With optB88-vdW, we obtain for ordered Cd<sub>0.5</sub>Hg<sub>0.5</sub>S in P-4m2 (at 4 GPa) a calculated smallest direct gap of 0.370 eV.
With r2SCAN+D4, we obtain for ordered Cs<sub>0.5</sub>Li<sub>0.5</sub>I in P4/nmm a static dielectric constant of 7.5.